At the DFT-r2SCAN level, a Fe2Pd3Au(100) slab (space group P4/mmm, tetragonal) (outermost layer Fe2Au, subsurface 3 Pd) shows a work function of 4.38 eV.

At the DFT-r2SCAN level, an Al7C3N3(10-11) slab (space group P6_3mc, hexagonal) (outermost layer Al, subsurface AlC) shows a work function of 3.92 eV.

According to DFT-r2SCAN, the (100) surface of Gd8Sn3O8 (space group C2/m) (ending in O over Gd) has a work function of 3.24 eV.

According to DFT-r2SCAN, a MoAl5(01-12) slab (space group R-3c, rhombohedral) (outermost layer a half-occupied layer of Al, subsurface Al and Al) has a work function of 4.17 eV.

At the DFT-r2SCAN level, a ZrGa(101) slab (space group I4_1/amd, tetragonal) (outermost layer Zr, subsurface Ga and Zr) shows a work function of 3.40 eV.

At the DFT-r2SCAN level, the (10-11) surface of CuTi2S4 (space group R-3m) (ending in Ti over Ti and 2 S) shows a work function of 3.79 eV.

According to DFT-r2SCAN, a MgTaCoIr(100) slab (space group F-43m, cubic) (outermost layer a half-occupied layer of CoIr, subsurface MgTa) has a work function of 4.21 eV.

At the DFT-r2SCAN level, a FeCo2B(110) slab (space group Pnma, orthorhombic) (outermost layer CoB, subsurface FeCo) shows a work function of 4.87 eV.

At the DFT-r2SCAN level, a BaAu(100) slab (space group Pnma, orthorhombic) (outermost layer Au, subsurface Ba) shows a work function of 3.02 eV.

At the DFT-r2SCAN level, the (101) surface of TiAu2 (space group I4/mmm) (ending in Ti over Au) shows a work function of 3.53 eV.

According to DFT-r2SCAN, a L12 Cu3Al(110) slab (outermost layer a half-occupied layer of Cu, subsurface CuAl) has a work function of 4.57 eV.

At the DFT-r2SCAN level, a V2Pd3(001) slab (space group I4/mmm, tetragonal) (outermost layer Pd, subsurface V) shows a work function of 4.33 eV.

At the DFT-r2SCAN level, a L12 ScIr3(100) slab (space group Pm-3m, cubic) (outermost layer a half-occupied layer of Ir, subsurface ScIr) shows a work function of 4.67 eV.

At the DFT-r2SCAN level, the (010) surface of TiNi2Cu (space group Pmmn) (ending in half a plane of Ni over TiCu) shows a work function of 4.27 eV.

At the DFT-r2SCAN level, a Sr3YMg4(101) slab (space group P4/mmm, tetragonal) (outermost layer Mg, subsurface Mg) shows a work function of 3.23 eV.

According to DFT-r2SCAN, a Ca2Au2Pb(110) slab (space group P4/mbm, tetragonal) (outermost layer a half-occupied layer of Ca, subsurface Au) has a work function of 3.06 eV.